Q: What does EAM (force field) give for Fe3Pt6Ni2Ag in #12 ((010) plane strained biaxially by -2.4%)?
A: The E_strain is 13.90 meV/atom and the mean in-plane normal stress in the tension-positive convention is -6.909 GPa.

Q: What does DFT (r2SCAN) give for lisitsynite (KBSi2O6) (under uniaxial strain of +3% in the [001] direction)?
A: The E_strain is 5.089 meV/atom and the tension-positive uniaxial stress is 4.499 GPa.

Q: What does DFT (PBE) give for marcasite FeS2 in #58 ([001] axis strained by +1.6%, remaining dimensions unchanged)?
A: The E_strain is 3.259 meV/atom and the tension-positive uniaxial stress is 4.731 GPa.

Q: What does PET-OMat-S+D3(BJ) (machine-learned potential) give for ordered MoS0.5Se1.5 in #164 (+1.6% biaxial (0001) strain at constant perpendicular cell length)?
A: The E_strain is 6.972 meV/atom and the mean in-plane normal stress in the tension-positive convention is 3.537 GPa.

Q: What does MACE-MPA-0 (machine-learned potential) give for a sheet of Pt4SeS7 (+1% biaxial strain in its plane)?
A: The E_strain is 2.298 meV/atom and the mean in-plane stress (σ_xx + σ_yy)/2 (negative in compression) is 0.996 N/m.

Task: estimate the DFT (PBE) result for Pb2ZrSnO6 in #25 (under uniaxial strain of -0.75% in the [100] direction).
Answer: E_strain 0.537 meV/atom and tension-positive uniaxial stress -1.417 GPa

Q: What does DFT (PBEsol) give for Li6CdIn5 in #156 ((0001) plane strained biaxially by -0.8%)?
A: The E_strain is 1.163 meV/atom and the mean in-plane normal stress in the tension-positive convention is -0.948 GPa.

Q: What does MACE-MPA-0 (machine-learned potential) give for OsFeNi6 in #12 ((001) plane strained biaxially by -1.5%)?
A: The E_strain is 6.594 meV/atom and the mean in-plane normal stress in the tension-positive convention is -6.216 GPa.

Task: estimate the DFT (PBEsol) result for Nb3ZrO8 in #65 ((010) plane strained biaxially by +3.6%).
Answer: E_strain 41.45 meV/atom and mean in-plane normal stress in the tension-positive convention 17.63 GPa

Task: estimate the DFT (r2SCAN) result for CdHgZn2S4 in #156 ((0001) plane strained biaxially by -2%).
Answer: E_strain 6.566 meV/atom and mean in-plane normal stress in the tension-positive convention -2.264 GPa

Q: What does PET-OMat-S (machine-learned potential) give for BaHg in Pm-3m (+1% biaxial strain in the (001) plane)?
A: The E_strain is 1.072 meV/atom and the mean in-plane normal stress in the tension-positive convention is 0.450 GPa.

Q: What does DFT (PBEsol) give for La2Ru6InSi3 in #25 (under uniaxial strain of -3% in the [001] direction) (remark: doubtful)?
A: The E_strain is 5.978 meV/atom.

Task: estimate the DFT (PBE) result for Ca2Cd2SbAsI2 in Fmm2 (+2.4% shear strain between [001] and [100]).
Answer: E_strain 0.289 meV/atom and shear stress component 0.100 GPa

Q: What does DFT (PBE) give for Nb2WRuO8 in #35 ((001) plane strained biaxially by +2%)?
A: The E_strain is 11.82 meV/atom and the mean in-plane normal stress in the tension-positive convention is 8.441 GPa.

Task: estimate the rigid-ion Morse (force field) result for ordered Ge0.25Si0.75O2 in #65 (+2.4% biaxial (001) strain at constant perpendicular cell length).
Answer: E_strain 16.56 meV/atom and mean in-plane normal stress in the tension-positive convention 11.74 GPa

Task: estimate the PET-OMat-S (machine-learned potential) result for B3 AlP ((110) plane strained biaxially by -2%).
Answer: E_strain 8.848 meV/atom and mean in-plane normal stress in the tension-positive convention -3.438 GPa

Q: What does DFT (LDA) give for CaCd2ZnO4 in #6 ([010], [001] shear strain component = +3.6%)?
A: The E_strain is 0.997 meV/atom and the shear stress component is 0.595 GPa.

Q: What does PET-MAD-S 1.6 (machine-learned potential) give for KLi2BN2 in #139 (+1.5% biaxial (110) strain at constant perpendicular cell length)?
A: The E_strain is 2.453 meV/atom and the mean in-plane normal stress in the tension-positive convention is 2.212 GPa.

Q: What does PET-OMat-S (machine-learned potential) give for LiF2H in R-3m (-1% biaxial strain in the (0001) plane)?
A: The E_strain is 0.477 meV/atom and the mean in-plane normal stress in the tension-positive convention is -0.906 GPa.

Task: estimate the GFN1-xTB (tight binding) result for BN in #187 ((0001) plane strained biaxially by +1.5%).
Answer: E_strain 13.37 meV/atom and mean in-plane normal stress in the tension-positive convention 14.91 GPa

Task: estimate the DFT (LDA) result for ordered WSe0.5Te1.5 in #156 ((0001) plane strained biaxially by +2.4%).
Answer: E_strain 14.38 meV/atom and mean in-plane normal stress in the tension-positive convention 4.144 GPa

Q: What does PET-OMat-S (machine-learned potential) give for NbMoO5 in #38 ((001) plane strained biaxially by -1.2%)?
A: The E_strain is 4.712 meV/atom and the mean in-plane normal stress in the tension-positive convention is -4.526 GPa.

Task: estimate the MACE-MPA-0 (machine-learned potential) result for Sn2GeSi in P-4m2 (-0.5% biaxial strain in the (001) plane).
Answer: E_strain 0.326 meV/atom and mean in-plane normal stress in the tension-positive convention -0.372 GPa

Task: estimate the vdW-DF result for BaPbZr2O6 in #25 ([001] axis strained by +3%, remaining dimensions unchanged).
Answer: E_strain 5.594 meV/atom and tension-positive uniaxial stress 3.338 GPa

Q: What does DFT (PBE) give for TaNbP2 in Imm2 (+2.4% biaxial strain in the (010) plane, other dimensions held)?
A: The E_strain is 22.99 meV/atom and the mean in-plane normal stress in the tension-positive convention is 9.397 GPa.

Task: estimate the PET-OMat-S (machine-learned potential) result for a sheet of Zr2SnPtSe8 (-1.6% uniaxial strain along a shortest lattice vector).
Answer: E_strain 1.490 meV/atom and σ_2D (uniaxial, tensile positive) -0.712 N/m

Task: estimate the DFT (PBE) result for NbP in I41md (-2.4% biaxial strain in the (100) plane, other dimensions held).
Answer: E_strain 25.47 meV/atom and mean in-plane normal stress in the tension-positive convention -11.04 GPa

Task: estimate the SevenNet-0 (machine-learned potential) result for ZrSi2O6 in #21 ((001) plane strained biaxially by -2.4%).
Answer: E_strain 5.984 meV/atom and mean in-plane normal stress in the tension-positive convention -2.263 GPa

Task: estimate the GFN1-xTB (tight binding) result for Ga3ScO6 in #8 ((001) plane strained biaxially by -1.2%).
Answer: E_strain 2.335 meV/atom and mean in-plane normal stress in the tension-positive convention -2.932 GPa

Q: What does GFN1-xTB (tight binding) give for rutile (TiO2) ((001) plane strained biaxially by +1%)?
A: The E_strain is 1.308 meV/atom and the mean in-plane normal stress in the tension-positive convention is 2.265 GPa.

Task: estimate the GFN1-xTB (tight binding) result for ordered MoS1.75Se0.25 in #156 ((0001) plane strained biaxially by -1.5%) (remark: doubtful: it relaxed to a cell whose proportions differ from the given one's by over 8%).
Answer: E_strain 4.725 meV/atom and mean in-plane normal stress in the tension-positive convention -2.858 GPa

Q: What does PET-OMAD-S (machine-learned potential) give for Nb3AsP2 in #5 (+1.6% biaxial (001) strain at constant perpendicular cell length)?
A: The E_strain is 10.18 meV/atom and the mean in-plane normal stress in the tension-positive convention is 6.079 GPa.